Experiment gives Li2HgGeSe4 (orthorhombic, Pmn21) a band gap of 2.27 eV.
Q: What does DFT-HSE06 give for Li2HgGeSe4 (space group I-42m, No. 121)?
A: The calculated direct band gap is 1.93 eV, the calculated E_gap with SO coupling is 1.79 eV and the calculated SOC-corrected minimum direct gap is 1.79 eV.

Task: estimate the DFT-r2SCAN result for Ag6Ga2Al3 (space group R-3m).
Answer: unscreened Drude plasma frequency ħω_p 7.54 eV, smallest eigenvalue of the unscreened plasma frequency tensor 6.04 eV, position of the lowest plasmon resonance 9.67 eV, plasmonic quality factor −ε1/ε2 at 633 nm 1.2, αs (opaque sample) 19 % and T_lum (film thickness 10 nm) 20 %

Task: estimate the r²SCAN+rVV10 result for C34H24F6MnN4O8 (space group P-1, No. 2).
Answer: atomic volume 10 Å³/atom

Task: estimate the r²SCAN+U result for TbBiNi2O6 (space group R3, No. 146).
Answer: effective DOS Nv (T = 300 K) 7.8e+20 cm^-3, separation of the two highest valence bands in the VBM spin channel 0.09 eV and energy separation between the spin-up and spin-down valence-band maxima 0.08 eV

Task: estimate the DFT-r2SCAN result for AlSnS2 (space group R-3m, No. 166).
Answer: principal component of the electric field gradient at the sulfur site 4.09 ×10²¹ V/m², EFG asymmetry parameter η at the S site 0.00, abs(CQ) for S 6.87 MHz and highest-frequency S NQR line 3.43 MHz

Task: estimate the r²SCAN+U+rVV10 result for CsPb2MnCl8 (space group P-1, No. 2).
Answer: maximum spin moment within an atomic sphere 3.76 μ_B

Q: What does DFT-HSE06 give for KSrCrBr6 (space group P-31c)?
A: The maximum magnitude of the atomic-sphere moment μ(Cr) is 2.94 μ_B.

Task: estimate the DFT-r2SCAN result for MgZr5In6 (space group C2/m, No. 12).
Answer: plasma frequency 2.81 eV, Fermi velocity vF (rms) 3.64 ×10⁵ m/s, ρ0 × λ 25.1 ×10⁻¹⁶ Ω m², lowest free-carrier plasma energy 2.25 eV, maximum plasma frequency 3.29 eV and product of bulk resistivity and mean free path (ρ0λ) along the optimal axis 19.8 ×10⁻¹⁶ Ω m²

Task: estimate the DFT-r2SCAN result for Ti4AlGe7 (space group I-4m2, No. 119).
Answer: unscreened Drude plasma frequency ħω_p 2.32 eV, smallest eigenvalue of the unscreened plasma frequency tensor 1.39 eV, position of the lowest plasmon resonance 18.17 eV, αs (opaque sample) 44 %, T_lum (film thickness 10 nm) 15 % and width of the energy range where the principal components of Re ε differ in sign 0.00 eV

Q: What does DFT-r2SCAN give for FrNb(AsO4)2 (space group C2/m, No. 12)?
A: The calculated band gap is 3.1 eV.

Q: What does r²SCAN+rVV10 give for CsRbSnTeS2 (space group C2/m, No. 12)?
A: The ratio of bulk to shear moduli (K/G) is 2.25, the longitudinal elastic wave velocity (vl) is 2.47 km s⁻¹, the speed of sound (transverse waves) is 1.31 km s⁻¹, the average sound velocity is 1.46 km s⁻¹, the characteristic Debye temperature Θ is 130 K and the amorphous limit of the lattice thermal conductivity is 0.25 W m⁻¹ K⁻¹.

Task: estimate the DFT-r2SCAN result for LaPt (space group Pnma) (remark: metallic, and in good metals electrons carry most of the heat).
Answer: ratio of bulk to shear moduli (K/G) 3.84, longitudinal elastic wave velocity (vl) 3.32 km s⁻¹, speed of sound (transverse waves) 1.46 km s⁻¹, average sound velocity 1.65 km s⁻¹, characteristic Debye temperature Θ 167 K and amorphous limit of the lattice thermal conductivity 0.40 W m⁻¹ K⁻¹